Simulation summary

At the LAK level, K2LaBiSe4 [P2/m, no. 10] shows a cell volume per atom of 32.3 Å^3/atom.
According to TM, a neutral Se-on-Te antisite (site 1 of 6) in WMo3Se2Te6 [Cm] (24-atom cell, from the pure elements) (remark: doubtful: it includes the strain energy of another functional's geometry) has an E_f of -0.46 eV.
At the HSE06 level, Sb substituting for Mo in HfMoO4 [I41/amd] (1 in 4) (remark: doubtful) shows a computed widest band gap in the vicinity of the Fermi level of 0.822 eV.
At the PBEsol level, barium on the rubidium site (site 2 of 2) in Rb2PdF2Cl2 [Pmm2, no. 25] (1/8 substitution) (remark: doubtful: the moment doesn't fit the electron count, so bands are partly filled on this k-mesh) shows a computed widest band gap in the vicinity of the Fermi level of 1.533 eV and a computed energy gap between occupied and unoccupied states of 0.000 eV.
At the HSE06 level, the (110) surface of NbNi2 [Cmcm] (7.7 Å film) (remark: doubtful: it includes the strain energy of another functional's geometry) shows a surface energy σ of 2.31 J/m2.
At the PBEsol level, a (101) slab of Ti4NbGa3 [I4/mcm, no. 140] (4.5 Å thin film) shows an average nearest-neighbor distance of 2.586 Å, a slab thickness between the outermost nuclei of 3.017 Å and a smallest interatomic separation of 2.453 Å.
At the HSE06 level, a (11-20) slab of BaSrPdGa [R3m, no. 160] (4.4 Å thin film) (remark: doubtful: it includes the strain energy of another functional's geometry) shows a surface energy σ of 0.49 J/m2.
At the r2SCAN level, a (101) slab of CoCu8 [I4/mmm, no. 139] (9.7 Å thin film) shows a workfunction of 4.51 eV.
At the PBEsol level, neutral aluminum on the scandium site (next to 8 Al) in Sc4AgAl3 [Pmmm, no. 47] (32-site supercell) shows an electronic density of states near the Fermi level (within about 0.4 eV) of 0.669 states/eV per atom.
At the MS0 level, neutral tantalum on the zirconium site in ZrTaCo4 [F-43m, no. 216] (24-atom supercell, referenced to the pure elements) (remark: doubtful: it includes the strain energy of another functional's geometry) shows an E_f of 0.32 eV.
At the PBEsol level, Ti8AlC4 [C2/m] (remark: doubtful: it relaxed to a cell whose proportions differ from the given one's by over 8%) shows an electronic density of states near the Fermi level (within about 0.4 eV) of 0.611 states/eV per atom.
According to PBEsol, MnCu3N [Pm-3m, no. 221] has an electronic density of states near the Fermi level (within about 0.4 eV) of 0.648 states/eV per atom, a spin polarization ratio near the Fermi energy of -50.19 %, a largest atomic spin magnetic moment of 3.687 μB and an enthalpy of mixing ΔH_mix from the Pm-3m end members Cu4N and Mn4N of 323.7 meV/atom.
According to HSE06, strontium gallium sulfide [I422, no. 97] has an E_form of -1.27 eV atom⁻¹.
According to PET-OMAD-S (machine-learned potential), CaAg2GeS4 [I222, no. 23] has an arithmetic mean of the Voigt and Reuss shear moduli of 14.09 GPa, a Hill-averaged Young's modulus of 38.43 GPa, a Poisson's ratio (Hill) of 0.363, a longitudinal wave velocity of the polycrystalline aggregate of 3.812 km/s, an isotropic aggregate VS of 1.765 km/s and a Debye temperature from elastic constants of 214.7 K.
At the PBEsol level, a (001) slab of PdAu2Sn2 [C2/c, no. 15] (9.8 Å thin film) (remark: doubtful) shows an electronic density of states near the Fermi level (within about 0.2 eV) of 0.454 states/eV per atom.
At the r2SCAN level, a neutral vacancy on the gold sublattice in K2AuAgO4 [Amm2, no. 38] (32-site supercell) shows a computed energy gap between occupied and unoccupied states of 0.292 eV.
According to PBEsol, a (110) thin film of Fe2PtAu (thickness ≈ 8 Å) has a computed VBM–CBM gap of 0.00 eV.
At the r2SCAN level, CuSnSb [F-43m, no. 216] shows a cell volume per atom of 23.0 Å^3/atom.
At the r2SCAN level, a (110) slab of Ge3Se4 [C2/m, no. 12] (3.6 Å thin film) shows a surface energy σ of 0.27 J/m2.
According to WC, Sc2MnNi2 [C2/m, no. 12] has an electronic density of states near the Fermi level (within about 0.4 eV) of 0.930 states/eV per atom and a largest atomic spin magnetic moment of 3.198 μB.
At the HSE06 level, a (010) slab of La2CuSn6 [Amm2, no. 38] (6.7 Å thin film) (remark: doubtful) shows an electronic density of states near the Fermi level (within about 0.2 eV) of 0.352 states/eV per atom.
According to HSE06, a neutral Ca vacancy (next to 2 Ag and 6 Ga) in Ca6AgGa5 [Cmmm] (36-atom cell, from the pure elements) (remark: doubtful: it includes the strain energy of another functional's geometry) has an E_f of 1.72 eV.
At the r2SCAN level, titanium on the zirconium site (site 4 of 4) in Zr5Te6 [P-3m1, no. 164] (1/15 substitution) shows a substitution energy of 0.60 eV.
According to LDA, the (10-10) surface of YAuSi [P-62m] (6.0 Å film) has an electronic density of states near the Fermi level (within about 0.2 eV) of 0.571 states/eV per atom.